Computed values

| crystal | symmetry | system | method | remark | result |
|---|---|---|---|---|---|
| indium phosphide | F-43m | periodically ordered alloy containing 1 Ga_In per 4 In lattice sites, electrically neutral P-43m cell of In3GaP4, shear loading along [11-2] on (111), fully relaxed apart from the imposed shear | r2SCAN meta-GGA | - | strain energy (at 21% shear strain) 81.1 meV/atom; strain energy (at 24.5% shear strain) 105.8 meV/atom; strain energy (at 28% shear strain) 132.1 meV/atom; strain energy (at 31.5% shear strain) 159.8 meV/atom; strain energy (at 35% shear strain) 188.3 meV/atom; strain energy (at 38.5% shear strain) 217.2 meV/atom |
| BMe3 adsorbed on hydroxylated α-Al2O3(0001), with 15.3 bridging OH per nm² | - | undissociated, 0.73 molecules/nm² | rev-vdW-DF2//r2SCAN+rVV10 | not checked against measurements | adsorption energy (negative if bound) -0.49 eV |
| a Ge dangling bond (backed by three Ge) with added H near the interface of nitrided GeO2 on Ge(001) | - | 0.9 Å into the Ge from interface 1 | HSE06 hybrid DFT | one site in one model | net spin moment (charge state 0) 0.00 μB |
| dissociative electron attachment to gas-phase CH2FI yielding CHFI⁻ + H | - | - | ωB97M-V//ωB97X-D3(BJ) | not checked against measurements | thermochemical threshold energy at 0 K 2.61 eV |
| HfO2:Be (3.12 cat%) in the monoclinic P21/c phase with compensating V_O on 1.56% of sites | - | on a (001) polar-phase template at 0% epitaxial strain, in its own energetically favored orientation, one Hf31BeO63 quasirandom configuration | DFT-LDA | not checked against measurements | shortest edge of the pseudocubic cell 4.992 Å; middle edge of the pseudocubic cell 5.182 Å; longest edge of the pseudocubic cell 5.208 Å |
| amorphous InGaZnO4 (cooled at 270 K/ps) | - | O atom (bonded to 2 In and 2 Zn; 3.23 Å from the defect) at an O vacancy (charge 0; the missing O was bonded to 1 In, 2 Ga and 1 Zn; nearest metals Ga at 1.5 Å, Zn at 1.7 Å, Ga at 2.4 Å, In at 2.5 Å and In at 3.5 Å) | HSE06 on r2SCAN geometries | such values missed their lab check; a learned potential made the glass; the sign means little, as η is near 1 | quadrupole coupling C_Q of ¹⁷O -2.30 MHz |
| the reaction Ru(CH3NC(CH3)NCH2)* → Ru* + CH3NC(CH3)NCH2* on Ru(10-15) | - | - | rev-vdW-DF2 | the barrier may be too low, as DFT didn't follow the whole path | Ru-N distance in the transition state (breaking bond) 2.75 Å; magnitude of the transition state's imaginary frequency (rigid slab) 106 cm-1; net Bader charge on the adsorbate in the transition state -0.61 e; zero-point correction to the forward barrier -0.05 eV |
| reaction of SiHF2(SiH3) with H2O in water to give SiHF2(OH) and SiH4 | - | in pure water, 1 M undissociated molecules, continuum solvation only | ωB97M-V/C-PCM//B3LYP-D4 | checked against only a few measurements | Gibbs energy of reaction at 25 °C -140.3 kJ/mol |
| ion-pair production in the gas phase (e + RuO2I2 → I⁺ + RuO2I⁻ + e) | - | - | B2GP-PLYP-D3(BJ)//ωB97X-D3(BJ) | not checked against measurements; includes a large, rough spin-orbit shift | thermochemical threshold energy at 0 K 8.96 eV |
| pair of neutral Cd and Tl atoms in vacuum | - | lowest state identified, atoms colliding head-on, vs. initial relative kinetic energy | scalar-relativistic CCSD(T) | not checked against measurements | distance of closest approach (at 300 eV) 1.025 Å |
| Cl occupying the oxygen site in amorphous 1:2:1 In-Ga-Zn oxide | - | O site originally coordinated by three Zn at 1.93, 1.94 and 2.01 Å and one Ga at 2.02 Å | HSE06 hybrid DFT | a learned potential made the glass; not checked against measurements; one site in one model | reaction energy of filling the O vacancy (negative if favourable) (from ½Cl2, charge 0 when empty and +1 when filled, Fermi level at the conduction band minimum) -2.62 eV; reaction energy of filling the O vacancy (negative if favourable) (from ½Cl2, charge +2 when empty and +1 when filled, Fermi level at the conduction band minimum) -2.36 eV |
| the second transition state in the aqueous cleavage of the Sc-N bond of Sc(OH)2(H2O)-NHSc(OH)2(H2O) (a cluster model of ScN) by HF | - | 3 further explicit waters, etchant at 1 mol/L, a path on which the metal first binds the new group; at this point: Sc-N breaks and H transfer | B3LYP-D4/C-PCM | - | Sc-N distance (bond to the leaving group) 2.936 Å; magnitude of the imaginary frequency 150 cm-1 |